First-principles data

According to r²SCAN, ThGa2 (space group P6/mmm) (+1.5% biaxial strain in the (0001) plane) has an electronic density of states near the Fermi level (within about 0.2 eV) of 0.222 states/eV per atom, a strain energy per atom of 5.417 meV atom⁻¹ and an average in-plane stress (σxx + σyy)/2 (tensile > 0) of 2.623 GPa. As measured, Cu (Fm-3m) has a shear modulus of 48.3 GPa (293 K, 99.9% purity), a Young's modulus of 120 GPa (hard drawn), a Poisson's ratio of 0.35 (fcc) and a longitudinal speed of sound of 5.01 km/s (298 K). According to PBEsol, copper has an electronic density of states near the Fermi level (within about 0.2 eV) of 0.296 states/eV per atom, a Fermi-surface average of vF of 10.98 10⁵ m/s, an isotropic shear modulus μ (Hill approximation) of 59.24 GPa, an E_VRH of 158.8 GPa, a Poisson's ratio (Voigt–Reuss–Hill average) of 0.341 and an isotropic aggregate VP of 5.131 km s⁻¹.